Calculated properties

| formula | space group | theory | remark | B/G ratio | P-wave velocity V_P [km/s] | S-wave velocity V_S [km/s] | average speed of sound [km/s] | Debye temperature T_D [K] | κ_L,min [W/(m K)] |
|---|---|---|---|---|---|---|---|---|---|
| TiV4S8 | P63/mmc | r²SCAN | - | 1.13 | 6.18 | 3.94 | 4.33 | 505 | 1.2 |
| orthorhombic Sc₃CoRu₂ intermetallic | Cmmm | r²SCAN | metallic, and in good metals electrons carry most of the heat | 2.15 | 5.56 | 2.98 | 3.33 | 392 | 1.0 |
| tetragonal ScMgNi₂ intermetallic | P4/mmm | r²SCAN | metallic, and in good metals electrons carry most of the heat | 2.38 | 5.51 | 2.86 | 3.20 | 388 | 1.0 |
| orthorhombic ScZrAu₆ intermetallic | Pmm2 | r²SCAN | metallic, and in good metals electrons carry most of the heat | 3.20 | 3.71 | 1.74 | 1.96 | 222 | 0.58 |
| Zn2RhF8 | C2/m | r²SCAN | - | 2.95 | 4.80 | 2.32 | 2.61 | 339 | 1.0 |
| AgAl5Te8 | C2 | r²SCAN+rVV10 | - | 1.83 | 3.56 | 2.00 | 2.23 | 211 | 0.43 |
| Mg4W2O9 | C2/c | r²SCAN+U | - | 2.05 | 6.42 | 3.49 | 3.89 | 526 | 1.5 |
| cubic BaMg₂ intermetallic | Fd3̄m | r²SCAN | metallic, and in good metals electrons carry most of the heat | 2.04 | 3.55 | 1.93 | 2.15 | 197 | 0.39 |